{"formula": "Sc2Ir", "sg": "Fd-3m", "case": "Hf substituting for Sc (6-fold site), 1 in 16", "xc": "TPSS", "density of electronic states g(E) within roughly 0.4 eV on either side of the Fermi level [states/eV per atom]": 0.794}